At the r2SCAN+rVV10 level, the reaction O-H* + MoOCl4 → O-MoOCl3* + HCl at a full inhibitor layer of bis(dimethylamino)dimethylsilane (bound by SiMe2(NMe2)2 + H* → SiC4H12N* + C2H7N; 2.1 per nm²), less one molecule per cell, on a-SiO₂ with an OH site density of 4.1 sites/nm² (1.45 nm² periodic slab model) (remark: not checked against measurements; one patch of a glass that a learned potential made; the reference layer relaxed to a lower form; the slab has a lower form) shows a transition-state energy relative to the separated reactants of 0.14 eV, a ΔE_TS = E_TS(with inhibitor) − E_TS(without inhibitor), best site on each surface of 0.58 eV, a reaction energy from the separated reactants to the adsorbed products of -0.39 eV and a reaction energy from the separated reactants to the separated products of 0.02 eV.